DFT results

orthorhombic HfSn₃Zr₄N₂ (hafnium tin zirconium nitride) (space group Fmmm) / r²SCAN / lowest Γ-point phonon frequency excluding acoustic modes (imaginary reported as negative) -56.07 cm^-1
triclinic AgZn₃InSe₅ (silver zinc indium selenide) (space group P1), fixed AgZn₃InS₅ cell / GGA-PBEsol / lowest Γ-point phonon frequency excluding acoustic modes (imaginary reported as negative) 13.57 cm^-1
tetragonal Ti-Pd compound Ti₃Pd₂ (space group I4/mmm) / GGA-PBEsol / lowest Γ-point phonon frequency excluding acoustic modes (imaginary reported as negative) 117.6 cm^-1
orthorhombic Ti-Nb-Cu-Al compound TiNbCu₄Al₂ (space group Pmm2) / GGA-PBEsol / lowest Γ-point phonon frequency excluding acoustic modes (imaginary reported as negative) 113.5 cm^-1 / λe-ph 0.342 / average distance an electron travels between collisions at 300 K 3.655 nm
orthorhombic BaCaIr₂Ge₆ (barium calcium iridium germanide) (space group Amm2) / MACE-MPA-0 (machine-learned potential) / lowest Γ-point phonon frequency excluding acoustic modes (imaginary reported as negative) 74.23 cm^-1
rhombohedral SrCaBi₂O₆ (strontium calcium bismuth oxide) (space group R3), (10-10) biaxial strain, ε = -0.75% / GGA-PBEsol / lowest Γ-point phonon frequency excluding acoustic modes (imaginary reported as negative) 93.67 cm^-1 / mean electronic dielectric constant ε∞ 5.136 / orientationally averaged refractive index in the long-wavelength limit 2.266
Si2CN4 (space group Aea2), -2.4% uniaxial strain along [100] / GFN1-xTB (tight binding) / lowest Γ-point phonon frequency excluding acoustic modes (imaginary reported as negative) 116.1 cm^-1
CsLiHgF6 (space group P312) / DFT-LDA / lowest Γ-point phonon frequency excluding acoustic modes (imaginary reported as negative) 53.11 cm^-1